First-principles data

a-InGaO (In:Ga = 1:1), O atom (bonded to 2 In and 2 Ga at 1.83 to 2.47 Å), pristine, quenched model 1 by r2SCAN with semicore states (remark: such values missed their lab check; a learned potential made the glass) -> ¹⁷O quadrupolar coupling constant C_Q 4.02 MHz
a-InGaZnO₄ obtained at a quenching rate of 3 K ps⁻¹, O atom (bonded to 1 In, 1 Ga and 2 Zn; 2.83 Å from the defect) at an O vacancy holding two H (charge +2; as one H on metal and a hydroxyl; the missing O was bonded to 3 In and 1 Zn; nearest metals In at 2.1 Å, In at 2.1 Å, In at 2.6 Å, Zn at 2.7 Å and Ga at 3.2 Å) by HSE06 on r2SCAN geometries (remark: such values missed their lab check; a learned potential made the glass) -> ¹⁷O quadrupolar coupling constant C_Q 2.47 MHz
amorphous In-Ga-Zn oxide (In:Ga:Zn = 3:1:2), O atom (bonded to 4 In; 3.47 Å from the defect) at an O vacancy holding two H (charge +2; as one H on metal and a hydroxyl; the missing O was bonded to 1 In, 1 Ga and 2 Zn; nearest metals Zn at 1.7 Å, Ga at 2.0 Å, Zn at 2.1 Å, In at 3.0 Å and Ga at 3.4 Å) by LAK on r2SCAN geometries (remark: such values missed their lab check; a learned potential made the glass; includes a lasting rearrangement of the glass) -> ¹⁷O quadrupolar coupling constant C_Q 2.23 MHz
amorphous indium gallium zinc oxide with an atomic ratio of In:Ga:Zn = 5:1:3, O atom (bonded to 4 In at 2.14 to 2.27 Å), pristine, quenched model 3 by HSE06 on r2SCAN geometries (remark: such values missed their lab check; a learned potential made the glass) -> ¹⁷O quadrupolar coupling constant C_Q 0.53 MHz